* chalcopyrite CuGaTe2 [I-42d], carriers: holes, per-atom: 0.05: DFT (PBEsol) superconducting temperature with 0.05 holes per atom 0.0 K, superconducting temperature by anisotropic theory with 0.05 holes per atom 0.0 K, electron-phonon coupling λ with 0.05 holes per atom 0.13, logarithmic mean energy of the phonons that couple with 0.05 holes per atom 9.9 meV
* CuCdGaS₃ [#20], carriers: holes, per-atom: 0.05: DFT (PBEsol) superconducting temperature with 0.05 holes per atom 0.0 K, superconducting temperature by anisotropic theory with 0.05 holes per atom 0.0 K, electron-phonon coupling λ with 0.05 holes per atom 0.15, logarithmic mean energy of the phonons that couple with 0.05 holes per atom 13.8 meV
* Mg2In2S5 [P-3m1], carriers: holes, per-atom: 0.05: DFT (PBEsol) superconducting temperature with 0.05 holes per atom 0.7 K, superconducting temperature by anisotropic theory with 0.05 holes per atom 0.8 K, electron-phonon coupling λ with 0.05 holes per atom 0.45, logarithmic mean energy of the phonons that couple with 0.05 holes per atom 10.6 meV
* half-Heusler ErPdSb, carriers: holes, per-atom: 0.05: DFT (PBEsol) superconducting temperature with 0.05 holes per atom 0.0 K, superconducting temperature by anisotropic theory with 0.05 holes per atom 0.0 K, electron-phonon coupling λ with 0.05 holes per atom 0.11, logarithmic mean energy of the phonons that couple with 0.05 holes per atom 14.0 meV
* CuSbS₃ [#148], carriers: holes, per-atom: 0.05: DFT (PBEsol) superconducting temperature with 0.05 holes per atom 0.0 K, superconducting temperature by anisotropic theory with 0.05 holes per atom 0.0 K, electron-phonon coupling λ with 0.05 holes per atom 0.20, logarithmic mean energy of the phonons that couple with 0.05 holes per atom 13.5 meV